Calculated properties

Compound; Case; Functional; Remark; Segregation energy from the film's middle (negative if favorable) [eV per Mg]
unsupported 6-cation-layer Hf0.5Zr0.5O2 (101) slab cleaved from the tetragonal P42/nmc phase; orientation referred to a 3.6 × 3.6 × 5.2 Å cell, alternate Hf and Zr planes, clean slab, 1 Mg replacing Hf and 1 O vacancy per 45 Å² lateral cell, dopants in the second cation plane; one-shot HSE06 on r2SCAN+rVV10 orbitals and geometries; "the same calculation in r2SCAN+rVV10 missed its lab check; the doped film is only metastable; includes the doped film's leaving its phase with the dopants in the middle"; 0.038
unsupported (100) thin film of β-phase (C2/m) Ga2O3 with a thickness of 6 cation layers; Miller indices for a 12.2 × 3.0 × 5.8 Å cell, 2×1 supercell, unpassivated, 2 Mg_Ga + 1 V_O per 35 Å² cell, dopants in the surface cation layer; r2SCAN on r2SCAN+rVV10 geometries; the same calculation in r2SCAN+rVV10 missed its lab check; -0.302